Relaxed structures from a DFT study of Rh(acac)(cod) adsorbed on Rh(211) precovered with 5.6 CH3 per nm²

They can include metastable forms and reference structures, such as a clean host or a free molecule. Learned potentials proposed many of the starting structures, and made any amorphous part.

A slab (C23H49O2Rh121), relaxed in rev-vdW-DF2 with the first 60 atoms held:
195
Lattice="13.4753 0 0 -2.6951 13.2031 0 0 0 30" pbc="T T F"
Rh 6.738 0 6
Rh -0.27 1.32 6
Rh 6.199 2.641 6
Rh -0.808 3.961 6
Rh 5.66 5.281 6
Rh -1.347 6.601 6
Rh 5.121 7.922 6
Rh -1.887 9.242 6
Rh 4.582 10.562 6
Rh -2.426 11.883 6
Rh 2.156 0.44 6.778
Rh 8.624 1.76 6.778
Rh 1.617 3.081 6.778
Rh 8.085 4.401 6.778
Rh 1.078 5.721 6.778
Rh 7.546 7.042 6.778
Rh 0.539 8.362 6.778
Rh 7.007 9.682 6.778
Rh 0 11.002 6.778
Rh 6.468 12.323 6.778
Rh 11.05 0.88 7.556
Rh 4.043 2.2 7.556
Rh 10.511 3.521 7.556
Rh 3.504 4.841 7.556
Rh 9.972 6.161 7.556
Rh 2.965 7.482 7.556
Rh 9.433 8.802 7.556
Rh 2.426 10.122 7.556
Rh 8.894 11.443 7.556
Rh 1.887 12.763 7.556
Rh 0 0 8.334
Rh 6.468 1.32 8.334
Rh -0.539 2.641 8.334
Rh 5.929 3.961 8.334
Rh -1.078 5.281 8.334
Rh 5.39 6.601 8.334
Rh -1.617 7.922 8.334
Rh 4.851 9.242 8.334
Rh -2.156 10.562 8.334
Rh 4.312 11.883 8.334
Rh 8.894 0.44 9.112
Rh 1.887 1.76 9.112
Rh 8.355 3.081 9.112
Rh 1.347 4.401 9.112
Rh 7.816 5.721 9.112
Rh 0.808 7.042 9.112
Rh 7.277 8.362 9.112
Rh 0.27 9.682 9.112
Rh 6.738 11.002 9.112
Rh -0.269 12.323 9.112
Rh 4.312 0.88 9.89
Rh 10.78 2.2 9.89
Rh 3.773 3.521 9.89
Rh 10.241 4.841 9.89
Rh 3.234 6.161 9.89
Rh 9.702 7.482 9.89
Rh 2.695 8.802 9.89
Rh 9.163 10.122 9.89
Rh 2.156 11.443 9.89
Rh 8.624 12.763 9.89
Rh 6.723 -0.001 10.635
Rh 13.193 1.33 10.639
Rh 6.188 2.645 10.638
Rh 5.654 5.276 10.65
Rh 4.576 10.554 10.649
Rh -0.803 3.969 10.65
Rh -1.346 6.598 10.655
Rh 5.111 7.911 10.653
Rh 11.574 9.232 10.66
Rh 11.031 11.877 10.653
Rh 2.124 0.442 11.417
Rh 8.601 1.764 11.406
Rh 1.598 3.085 11.44
Rh 8.056 4.392 11.432
Rh 7.527 7.021 11.416
Rh 0.51 8.35 11.448
Rh 6.977 9.674 11.431
Rh -0.013 10.989 11.407
Rh 6.434 12.302 11.43
Rh 1.059 5.721 11.457
Rh 11.048 0.889 12.193
Rh 4.028 2.192 12.202
Rh 10.497 3.532 12.184
Rh 3.513 4.836 12.187
Rh 9.975 6.161 12.181
Rh 2.957 7.489 12.2
Rh 9.436 8.816 12.221
Rh 2.418 10.106 12.178
Rh 8.881 11.447 12.208
Rh 1.894 12.754 12.173
Rh 13.454 0.01 12.978
Rh 6.472 1.317 12.966
Rh -0.533 2.645 12.986
Rh 5.905 3.947 13.018
Rh 12.389 5.289 13.009
Rh 5.374 6.582 13.023
Rh 11.843 7.915 13.025
Rh 11.303 10.584 12.993
Rh 4.298 11.87 13.015
Rh 4.847 9.224 13.057
Rh 8.873 0.444 13.663
Rh 7.266 8.312 13.673
Rh -0.285 12.325 13.663
Rh 1.853 1.71 13.803
Rh 8.291 3.024 13.803
Rh 1.335 4.385 13.809
Rh 7.791 5.687 13.793
Rh 0.806 7.071 13.829
Rh 0.201 9.734 13.8
Rh 6.708 11.015 13.778
Rh 4.324 0.883 14.403
Rh 10.774 2.206 14.416
Rh 2.682 8.832 14.434
Rh 8.603 12.801 14.425
Rh 3.722 3.472 14.485
Rh 10.212 4.779 14.46
Rh 3.223 6.162 14.465
Rh 9.678 7.415 14.458
Rh 9.06 10.082 14.528
Rh 2.149 11.486 14.489
H -1.971 10.218 15.411
H 4.659 13.054 15.509
C -0.876 10.188 15.557
Rh 4.436 10.518 15.553
C 1.335 1.033 15.722
C 0.552 4.138 15.733
H 0.238 1.038 15.789
H 6.736 2.15 15.778
C 7.793 2.446 15.756
H 0.076 3.159 15.823
H 6.479 4.71 15.845
C 7.155 5.566 15.771
H 1.695 0.014 15.945
H -0.187 4.929 15.876
C 0.624 7.275 15.912
O 6.686 10.941 15.903
H 6.614 6.481 16.012
H -0.563 11.146 16.002
H 5.199 0.574 16.063
H 8.426 1.619 16.112
H -0.459 7.265 16.08
C 10.712 3.645 16.186
H 6.388 8.395 16.219
H -0.64 9.36 16.239
C 7.683 10.097 16.245
C 2.674 12.64 16.185
H 10.808 2.512 16.341
H 1.037 8.212 16.31
C 4.145 12.448 16.277
H 1.779 1.739 16.436
H 7.952 3.321 16.393
H 8.018 5.443 16.44
H 1.102 6.431 16.413
H 11.264 6.438 16.412
C 3.961 6.496 16.36
C 10.471 7.195 16.36
H 4.456 7.476 16.405
C 4.083 3.167 16.505
H 1.373 4.236 16.456
O 8.838 12.931 16.487
H 11.64 4.066 16.591
H 4.678 5.71 16.612
H 10.89 8.174 16.643
C 8.99 10.553 16.69
H 3.865 2.142 16.843
H 5.121 3.426 16.758
H 9.843 3.902 16.811
H 8.055 8.033 16.769
C 7.247 8.768 16.797
H 3.387 3.86 17.003
H 3.099 6.467 17.046
H 2.846 8.809 17.002
H 1.009 10.253 17.046
C 9.369 11.897 17.008
H 9.663 6.904 17.05
H 9.551 9.793 17.242
C 3.081 9.863 17.192
H 0.837 12.544 17.319
C 1.878 12.191 17.399
H 5.925 12.742 17.402
C 1.865 10.662 17.594
C 4.86 12.576 17.621
C 4.383 10.101 17.671
H 6.936 8.893 17.85
H 5.011 9.22 17.808
H -2.193 11.442 17.88
H 7.192 0.275 18.15
C 10.422 12.104 18.064
H 10.752 13.15 18.076
H 2.295 12.692 18.294
C 4.727 11.317 18.502
H 1.672 10.442 18.663
H 5.67 11.142 19.042
H 10.014 11.839 19.054
H 3.949 11.456 19.274
